Computed values

| formula | functional | nearest N neighbor distance at the minimum-energy binding site [Å] | elevation above the unadsorbed surface's outermost atom at the energetically lowest site [Å] | net Bader charge at the lowest-energy adsorption site [e] | absolute Hirshfeld spin moment of the adatom at its most stable site [Bohr magnetons] |
|---|---|---|---|---|---|
| single Sb adatom on uncoated GaN(10-10) | r²SCAN+rVV10 | 2.17 | 1.90 | 0.32 | 0.82 |